Q: What does PET-MAD-S 1.6 (machine-learned potential) give for bromine replacing sulfur (next to 1 Ag, 1 Cd and 2 In) in AgCd2InS4 (Cm) (1 in 16)?
A: The substitutional energy is 0.33 eV.

Task: estimate the DFT (r2SCAN) result for calcium replacing magnesium in SrMgTiPt2 (I-4m2) (1 in 5).
Answer: substitutional energy 0.70 eV

Q: What does r2SCAN+D3(BJ)-ATM give for S substituting for O (5-fold site) in Sr3V2O8 (R-3m) (1 in 32)?
A: The substitutional energy is 3.11 eV.

Task: estimate the DFT (r2SCAN) result for Ni substituting for Pd (10-fold site) in ScPdSn (P-62c) (1 in 12).
Answer: substitutional energy 0.83 eV